Computed values

DFT (r2SCAN) run on MgAuIn (F-43m, cubic) finished: a = 6.455 angstrom
hybrid DFT (HSE06) run on Ag4Cu (P4/mmm), (110) surface, 8.0 Å film (remark: doubtful) finished: electronic density of states near the Fermi level (within about 0.2 eV) = 0.228 states/eV per atom
r2SCAN+D3(BJ) run on Cu2ZnSnO4 (C2/m, monoclinic), neutral Vac(Zn), 32-atom host supercell finished: theoretical maximum bandgap in the neighbourhood of the Fermi energy = 0.889 eV, theoretical HOMO-LUMO energy gap ΔEHL = 0.000 eV
DFT-LDA run on RbMnAs (P4/nmm), neutral As-on-Mn antisite, 24-atom cell, from the pure elements (remark: doubtful: it includes the strain energy of another functional's geometry) finished: E_form = 1.3 eV
r2SCAN+SOC run on TaPd12Sn3 (P4/mmm, tetragonal), Ga(Sn) (site 2 of 2), 1/6 substitution finished: electronic density of states near the Fermi level (within about 0.4 eV) = 0.227 states/eV per atom
DFT (r2SCAN) run on Ba3ScNb2O9 (P-3m1, trigonal), La(Ba) (site 2 of 2), 1/6 substitution finished: electronic density of states near the Fermi level (within about 0.4 eV) = 0.253 states/eV per atom
SG4 run on Rb2AgBiCl6(100) slab (I4/m, tetragonal), slab thickness = 11.0 Å finished: ionization energy = 5.7 eV
DFT (r2SCAN) run on Ca2MnFe3C4 (C2, monoclinic) (remark: doubtful: it includes the strain energy of another functional's geometry) finished: E_form = -0.1 eV per atom
DFT (PBEsol) run on Ca4GeTe5 (I4) finished: energy at which optical absorption first reaches 10 per micrometre = 1.832 eV, reflectance at 589 nm = 28.44 %, optical extinction coefficient at a wavelength of 589 nm = 0.380, refractive index at 193 nm = 1.371, optical extinction coefficient at a wavelength of 193 nm = 2.126
hybrid DFT (HSE06) run on Mg2Sc2Au3Zn (P-4m2, tetragonal), neutral Vac(Au) (site 3 of 3), 32-atom host supercell finished: electronic density of states near the Fermi level (within about 0.4 eV) = 0.424 states/eV per atom
hybrid DFT (HSE06) run on Ba2ZnSn (P21/m, monoclinic) finished: theoretical HOMO-LUMO energy gap ΔEHL = 0.030 eV
DFT (PBEsol) run on CaPt2AlSi (P4/nmm), (100) surface, 12.4 Å film finished: γ_surf = 1.2 J/m²